DFT results

PuInK$_{2}$O$_{6}$ (space group Fm$\bar{3}$m, #225) was studied in r2SCAN, where its computed VBM–CBM gap equals 1.91 eV. ZrAgBa$_{2}$S$_{5}$ (space group Cmc2$_{1}$, #36) was studied in HSE06, where its computed VBM–CBM gap equals 0.00 eV.